Compound & Space group & Functional & Volume [A^3/atom] \\
\hline
HfZrN2 & P4/nmm & PBE & 11.9 \\